First-principles data

Crystal  System  Theory  Widest C–Fe–S angle [deg]
gaseous Fe(CO)4(SMe2)  name: tetracarbonyl(dimethyl sulfide)iron  ωB97X-D3(BJ)  179